Computed values

Hf2ZrSnO8 (space group Pmmm), Y substituting for Hf (site 1 of 2), 1 in 4
functional: PBEsol
theoretical widest gap near the Fermi level: 2.165 eV
theoretical gap between filled and empty levels: 0.000 eV

intermetallic InSn (space group P6₃/mmc, No. 194), (101̄0)-oriented surface, 8.0 Å film
functional: revPBE
density of states within about 0.2 eV of the Fermi level: 0.654 states/eV per atom

ordered Sc₀.₆In₀.₄N (space group Immm, No. 71)
functional: PBE
transverse speed of sound in a polycrystal: 4.345 km/s
elastic Debye temperature: 624.4 K

rucklidgeite (Bi₂PbTe₄), two-dimensional crystal, 1 layer
functional: PBE
electron affinity: 4.40 eV